According to RPBE, grain boundary diffusion of Cr along the Σ5 (310)[001] symmetric tilt grain boundary in fcc Au (remark: the same calculation in r2SCAN missed its lab check; may depend on the cell's width; metastable, as the host can rebuild around the defect) has a migration barrier of the Cr interstitial or interstitialcy (along [001]) of 0.41 eV and a migration barrier of the Cr interstitial or interstitialcy (along [1-30]) of 0.47 eV.